Computed values

compound & system & method & remark & result \\
\hline
hydrogen-free a-SiOC containing 9 at.% carbon (Si$_{42}$C$_{10}$O$_{64}$ cell) & reaction Si-O + H2 → Si-H + H-O of one molecule with one Si-O bond, r(Si–O) = 1.68 Å, θ(Si–O–Si) = 125°, one bond selected for low E$_{product}$, attacked Si CN = 3 (O) + 1 (C), leaving O CN = 2 (Si) & r2SCAN+rVV10 & barely checked against measurements; the glass is a bond-switching model; probably about 0.2 eV too low, to judge by coupled cluster on molecules & E(TS) − E(free molecule) − E(empty glass) 1.45 eV; barrier height from the molecule's lowest-energy configuration adjacent to the bond 1.57 eV \\
yttrium-doped Hf$_{0.5}$Zr$_{0.5}$O$_{2}$ in the polar Pca2_1 phase, Y on 6.25% of cation sites with compensating V_O on 1.56% of O sites & biaxially strained (-3%) (111) film, single Hf$_{15}$Zr$_{15}$Y$_{2}$O$_{63}$ SQS, coherent polarization reversal by exchange of the polar and nonpolar spacer layers & r2SCAN+rVV10 & not checked against measurements & energy barrier for polarization reversal 36.6 meV per formula unit; total energy change on polarization reversal with the dopant configuration frozen 20.3 meV per formula unit; spontaneous polarization P$_{s}$ (half the switched charge along c) 53.4 μC/cm²; spontaneous polarisation normal to the film surface, P$_{s}$,⊥ 32.2 μC/cm² \\
gaseous SnF4(NH3) & name: amminetetrafluorotin & ωB97M-V without VV10//ωB97X-D3(BJ) & not checked against measurements & mean static electronic polarisability 6.79 Å3 \\
the gas-phase dissociation GeMe(OH) → Ge(OH) + CH3 & - & r2SCAN-D4//ωB97X-D3(BJ) & not checked against measurements & ΔE$_{diss}$(0 K) 2.60 eV \\